Calculated properties

According to r²SCAN+rVV10//rev-vdW-DF2, N2O* → N2* + O* on Mo(110) precovered with 10.7 O/nm² (A = 1.12 nm²) (remark: the same calculation in rev-vdW-DF2 missed its lab check on clean surfaces' barriers; the layer has a lower arrangement that the search missed; the layer rearranges into a higher form than its reference, and a lower one may exist) has a reverse reaction barrier with respect to separately adsorbed products of 3.27 eV and an apparent activation barrier, referenced to the gas-phase reactant of -1.78 eV.
According to rev-vdW-DF2, SiH3Cl* dissociation into SiH3* and Cl* on Si-terminated NbSi2(10-12) with 5.2 preadsorbed I atoms per nm² (A = 1.53 nm²) (remark: this method missed its lab check on clean surfaces' barriers; the layer rearranges into a higher form than its reference, and a lower one may exist; an adsorbed state may be short-lived; the saddle has no imaginary mode on a rigid slab; the surface itself rearranges) has a reverse reaction barrier with respect to separately adsorbed products of 1.04 eV.
According to rev-vdW-DF2, the reaction CH3OH* → CH2OH* + H* on Ir(211) precovered with 9.1 CO per nm² (1.09 nm² cell) (remark: this method missed its lab check on clean surfaces' barriers; the layer rearranges into a higher form than its reference, and a lower one may exist) has a reverse reaction barrier with respect to separately adsorbed products of 0.64 eV.
At the rev-vdW-DF2 level, the reaction SiH3CH3* → SiH2CH3* + H* on Ni/Si-terminated NiSi(111) precovered with 2.6 PF3 per nm² (1.16 nm² cell) (remark: this method missed its lab check on clean surfaces' barriers; the layer rearranges into a higher form than its reference, and a lower one may exist) shows a reverse reaction barrier with respect to separately adsorbed products of 1.56 eV.
According to rev-vdW-DF2, the surface reaction Si3H8(ad) → SiH3SiHSiH3(ad) + H(ad) on the Si termination of tetragonal WSi2(112) in the presence of preadsorbed Si (9.6 atoms per nm²) (A = 1.24 nm²) (remark: this method missed its lab check on clean surfaces' barriers; the surface itself rearranges) has a reverse reaction barrier with respect to separately adsorbed products of 1.18 eV.
At the rev-vdW-DF2 level, the reaction CH3CH2I* → CH3CHI* + H* on Ru(0001) precovered with 1.9 chd per nm² (1.59 nm² cell, chd: 1,3-cyclohexadiene) (remark: this method missed its lab check on clean surfaces' barriers; an adsorbed state may be short-lived; only an estimate, as no saddle converged; further bonds break past the saddle; the top lies below the separated reactants or products) shows a reverse reaction barrier with respect to separately adsorbed products of -0.86 eV.
According to optB88-vdW//rev-vdW-DF2, SiH3CH3* → CH3* + SiH3* on tetragonal MoSi2(112) (Si-terminated) with 19.4 Mo/nm² preadsorbed (A = 1.24 nm²) (remark: the same calculation in rev-vdW-DF2 missed its lab check on clean surfaces' barriers; the surface itself rearranges; the layer rearranges into a lower form than its reference; an adsorbed state may be short-lived) has a reverse reaction barrier with respect to separately adsorbed products of 1.53 eV.
At the RPBE//rev-vdW-DF2 level, the dissociation Si3H8* → SiH3SiHSiH3* + H* on the mixed Ru/Si-terminated RuSi(110) surface (CsCl structure) precovered with 2.1 tmm per nm² (0.97 nm² cell, tmm: trimethylenemethane) (remark: the surface itself rearranges; a bond is so stretched that an adsorbate may be little more than its pieces; the layer rearranges into a higher form than its reference, and a lower one may exist; the barrier may be far too high, as the path may not begin at the reactant's lowest pose) shows a reverse reaction barrier with respect to separately adsorbed products of 0.56 eV.
According to optB88-vdW//rev-vdW-DF2, SiHCl3* ⟶ SiHCl2* + Cl* on a 8.9 nm⁻² Cl-precovered, Si-terminated Mo3Si(110) surface (A = 1.35 nm²) (remark: the same calculation in rev-vdW-DF2 missed its lab check on clean surfaces' barriers; the layer rearranges into a higher form than its reference, and a lower one may exist; the saddle has no imaginary mode on a rigid slab; the surface itself rearranges; DFT didn't follow the whole path; the saddle is mainly another motion than the bond's breaking) has a reverse reaction barrier with respect to separately adsorbed products of 1.15 eV.